Calculated properties

Formula & Space group & System & Theory & Result \\
\hline
cubic perovskite CsCaCl3 & Pm-3m & +3% biaxial strain in the (110) plane & DFT (PBE) & lowest optical phonon at the zone centre (negative if imaginary) 27.09 cm⁻¹ \\
ScInN2 & R-3m & at 2 GPa & DFT (r2SCAN) & lowest optical phonon at the zone centre (negative if imaginary) 142.0 cm⁻¹; mean electronic relative permittivity 8.072; long-wavelength refractive index (mean over directions) 2.841; birefringence (extraordinary less ordinary index) -0.075 \\
AlGaN2 & P-6m2 & - & PET-OMat-S (machine-learned potential) & lowest optical phonon at the zone centre (negative if imaginary) -311.4 cm⁻¹ \\
SnSi3 & P-4m2 & - & DFT (r2SCAN) & lowest optical phonon at the zone centre (negative if imaginary) 107.0 cm⁻¹ \\
beta-quartz SiO2 & - & - & DFT (PBEsol) & lowest optical phonon at the zone centre (negative if imaginary) -65.15 cm⁻¹ \\
γ-ZrH & - & at 6 GPa & PET-OMat-S (machine-learned potential) & lowest optical phonon at the zone centre (negative if imaginary) 162.2 cm⁻¹ \\
PbSn2Si & R3m & - & PET-OMAD-S (machine-learned potential) & lowest optical phonon at the zone centre (negative if imaginary) 30.09 cm⁻¹ \\
tetragonal rutile SnO2 & - & at 4.5 GPa & rigid-ion Morse (force field) & lowest optical phonon at the zone centre (negative if imaginary) 159.0 cm⁻¹ \\
SnSiGe2 & P-4m2 & - & DFT (r2SCAN) & lowest optical phonon at the zone centre (negative if imaginary) 52.11 cm⁻¹ \\
BN & P-6m2 & - & DFT-LDA & lowest optical phonon at the zone centre (negative if imaginary) 54.02 cm⁻¹ \\
MoSi2-type Al2Os & - & - & DFT (PBE) & lowest optical phonon at the zone centre (negative if imaginary) 242.6 cm⁻¹ \\
PtCo10Fe3 & P3m1 & - & SevenNet-l3i5 (machine-learned potential) & lowest optical phonon at the zone centre (negative if imaginary) 34.47 cm⁻¹ \\
cubic Cs3Sb & - & -1.2% strain applied along the [110] axis & DFT (PBEsol) & lowest optical phonon at the zone centre (negative if imaginary) 39.99 cm⁻¹ \\
PbSiAsSb & R3m & - & DFT-LDA & lowest optical phonon at the zone centre (negative if imaginary) 39.04 cm⁻¹ \\
GaZn2AgS4 & Pmn2_1 & - & SevenNet-l3i5 (machine-learned potential) & lowest optical phonon at the zone centre (negative if imaginary) 44.16 cm⁻¹ \\
CoAuSn8 & C222 & - & DFT (PBE) & lowest optical phonon at the zone centre (negative if imaginary) 42.62 cm⁻¹ \\